First-principles data

Task: estimate the r2SCAN on HSE06 geometries result for Y on Hf's site in HfO2 (Pca21) (charge 0, spin 1/2, about C1 symmetry, nucleus: Hf with 7 O at 2.05 to 2.20 Å, 3.18 Å from the atom with the most spin) (remark: a lower, rearranged state exists; the defect's images may have set the spin's place; the electron may be partly the host's own).
Answer: net spin on the atom (in its Voronoi cell) -0.006 electrons